DFT results

GGA-PBEsol gives LaCo2As2 in I4/mmm a shear modulus of 57 GPa and a Young's modulus of 146 GPa.

r²SCANh predicts that Ca8Ge7PO24 in P-1 has a computed band gap of 0.00 eV.

r2SCAN meta-GGA gives orthorhombic GaPd$_2$Y (001) in #62 a surface energy of 1.37 J/m2.

r2SCAN meta-GGA predicts that the (131) surface of V5GeSi2 in Fmmm has a work function of 4.51 eV.